According to r2SCAN+rVV10, C14H10N2 (P21/c) has a mean Bader charge (C) of 0.09 e, a mean Bader charge (H) of 0.14 e and a mean Bader charge (N) of -1.33 e.
At the DFT (r2SCAN) level, Y2HfRh5Ga2 (P4/mbm) shows a mean Bader charge (Y) of 1.74 e, a mean Bader charge (Hf) of 1.67 e, a mean Bader charge (Rh) of -1.12 e and a mean Bader charge (Ga) of 0.23 e.
According to DFT (r2SCAN), Na2Ag3Zn (R-3m) has a mean Bader charge (Na) of 0.79 e, a mean Bader charge (Ag) of -0.51 e and a mean Bader charge (Zn) of -0.05 e.
At the r2SCAN+rVV10 level, KNaHgTe2 (I-4m2) shows a mean Bader charge (K) of 0.83 e, a mean Bader charge (Na) of 0.82 e, a mean Bader charge (Hg) of 0.00 e and a mean Bader charge (Te) of -0.83 e.
At the DFT (r2SCAN) level, Cs2B12Cl12 (R-3) shows a mean Bader charge (Cs) of 0.91 e, a mean Bader charge (B) of 0.57 e and a mean Bader charge (Cl) of -0.72 e.
At the DFT (r2SCAN) level, Ta7Cu10Ga34 (Cmmm) shows a mean Bader charge (Ta) of 0.80 e, a mean Bader charge (Cu) of -0.25 e and a mean Bader charge (Ga) of -0.09 e.
At the r2SCAN+U level, Bi2CoSbO8 (Cmmm) shows a mean Bader charge (Bi) of 2.45 e, a mean Bader charge (Co) of 1.49 e, a mean Bader charge (Sb) of 3.03 e and a mean Bader charge (O) of -1.18 e.
According to DFT (r2SCAN), La8NiRh5 (I-4) has a mean Bader charge (La) of 1.21 e, a mean Bader charge (Ni) of -1.38 e and a mean Bader charge (Rh) of -1.67 e.
At the DFT (r2SCAN) level, Cs4La3YO8 (R-3m) shows a mean Bader charge (Cs) of 0.79 e, a mean Bader charge (La) of 2.05 e, a mean Bader charge (Y) of 2.19 e and a mean Bader charge (O) of -1.44 e.
According to r2SCAN+rVV10, K2HgZn2Se4 (C2/m) has a mean Bader charge (K) of 0.81 e, a mean Bader charge (Hg) of 0.48 e, a mean Bader charge (Zn) of 0.80 e and a mean Bader charge (Se) of -0.93 e.
At the r2SCAN+rVV10 level, LaTiTe3 (C2/m) shows a mean Bader charge (La) of 1.64 e, a mean Bader charge (Ti) of 1.43 e and a mean Bader charge (Te) of -1.02 e.
According to r2SCAN+U, Cu3Ti2Nb2O12 (C2/m) has a mean Bader charge (Cu) of 1.24 e, a mean Bader charge (Ti) of 2.43 e, a mean Bader charge (Nb) of 2.91 e and a mean Bader charge (O) of -1.20 e.
At the r2SCAN+rVV10 level, CdSbP (C2) shows a mean Bader charge (Cd) of 0.53 e, a mean Bader charge (Sb) of 0.00 e and a mean Bader charge (P) of -0.53 e.
According to r2SCAN+rVV10, La5Bi4Se (Immm) has a mean Bader charge (La) of 1.56 e, a mean Bader charge (Bi) of -1.58 e and a mean Bader charge (Se) of -1.44 e.
According to DFT (r2SCAN), Ca3CuIn3Sn2 (P-62m) has a mean Bader charge (Ca) of 1.36 e, a mean Bader charge (Cu) of -0.69 e, a mean Bader charge (In) of -0.25 e and a mean Bader charge (Sn) of -1.31 e.
According to DFT (r2SCAN), CuSi64 (R-3m) has a mean Bader charge (Cu) of -0.05 e and a mean Bader charge (Si) of 0.00 e.